Calculated properties

Calculations on a neutral O vacancy (next to 1 Ti and 2 Zr) in ZrTiO4 (Pmc21) (24-atom cell, from the pure elements) with r2SCAN (remark: doubtful: it includes the strain energy of another functional's geometry) yield a defect formation enthalpy ΔHf of 5.97 eV.
With PBE+D3(BJ), we obtain for a neutral Se-on-Mo antisite (next to 6 S) in Sn2Mo2S7Se (Pm) (24-atom cell) a mean outward relaxation of the nearest neighbours around the defect of 0.173 Å and a maximum host-atom displacement of 2.881 Å.
With PBEsol, we obtain for the neutral Vac_Ti defect (site 2 of 2) in ZrTi3O8 (Cmmm) (supercell of 24 atoms) a net spin magnetisation per cell of 3.97 μ_B and a maximum site-projected spin moment of 0.466 μ_B.
With PBEsol, we obtain for ilmenite NiTiO3 (R-3) a maximum site-projected spin moment of 1.485 μ_B. Experimentally, it has an ordered moment of 2.3 μB (for Ni, neutron diffraction).
Calculations on the In_Sn defect in Ag2PbSnSe4 (I-4) (1 out of 4) with PBEsol yield a substitution energy of -0.21 eV.
With PBEsol, we obtain for the (11-20) surface of CoCu2 (P-3m1) (6.2 Å film) an avg. NN distance rNN of 2.398 Å, a film thickness t from the outermost nuclear positions of 4.950 Å and a minimum nearest-neighbour distance of 2.273 Å.
Calculations on the neutral S_i defect in soluble anhydrite (CaSO4) (P6_222) (36-atom cell, μi = μi(pure element)) with r2SCAN (remark: doubtful: it includes the strain energy of another functional's geometry) yield a defect formation enthalpy ΔHf of 2.89 eV.
Calculations on the (11-20) surface of β-NaS (d_slab = 8.9 Å) with r2SCAN yield a conduction band minimum below the vacuum level of 2.40 eV.
Calculations on the Sb_Sn defect in HfNiSn half-Heusler (1 out of 8) with r2SCAN yield a lattice parameter a of 6.067 Å, a mean distance between the dopant and its 4 nearest neighbours of 2.610 Å and a change in cell volume per atom of -0.127 %.
Calculations on RuNbO4 (F222) with PBE yield a net spin moment of 0.06 μB per atom.
With r2SCAN, we obtain for a two-dimensional structure of GeSb2Se4 a theoretical maximum gap around the Fermi energy of 0.258 eV and a theoretical HOMO-LUMO gap of 0.258 eV.
Calculations on the (11-20) surface of PtNiSi (P3m1) (7.8 Å film) with PW91 (remark: doubtful: it includes the strain energy of another functional's geometry) yield a surface energy of 1.64 J/m².